Task: estimate the r²SCAN result for an O atom (bonded to 1 In and 2 Ga; 2.62 Å from the defect) at an O vacancy (charge 0; the missing O was bonded to 1 In, 2 Ga and 1 Zn; nearest metals Zn at 1.5 Å, Ga at 1.7 Å, Ga at 2.3 Å, In at 2.4 Å and Ga at 3.7 Å) in amorphous InGaZnO4 of low density (5.53 g/cm³) (remark: not checked against measurements; a learned potential made the glass; with the core hole its sign may differ).
Answer: initial-state O 1s core-level binding energy shift relative to the O average in the defect-free film 0.25 eV and defect-induced initial-state shift in the O 1s binding energy of the same atom 0.04 eV